Computed values

Task: estimate the one-shot HSE06 on r2SCAN+rVV10 orbitals and geometries result for a free-standing ZrO<sub>2</sub> slab (parent phase: tetragonal P42/nmc, orientation: (101), cation layers: 6) (hkl for a 3.6 × 3.6 × 5.2 Å cell, adsorbate-free, 2 Zr → Gd substitution + 1 O vacancy per 45 Å² cell, Gd in cation layer 1 from the surface) (remark: the same calculation in r2SCAN+rVV10 missed its lab check; the doped film is only metastable with the dopants in the middle).
Answer: energy of segregation from the middle of the film (negative if exothermic) -0.563 eV per Gd